Simulation summary

Formula; Case; Theory; Remark; Segregation energy from an interstitial site in bulk Ir (negative if bound) (most stable site) [eV]
C at the Ir/β-Si₃N₄ coincidence phase boundary, (111) plane of Ir against (0001) plane of β-Si₃N₄; interfacial solute density of one atom per 1.60 nm², 25:3 surface cells in coincidence at 30°, Si₃N₄ side strained by 3.2% and 3.2%; GGA-PBEsol; "not checked against measurements; an idealized interface, with no sites tried inside the Si3N4; may include a gain of the host's own"; -2.93